Within rigid-ion Morse (force field), Sn2GeSiO8 (Cmmm) (-3% uniaxial strain along [010]) is found to have a mean atomic volume of 10.1 Å³ per atom.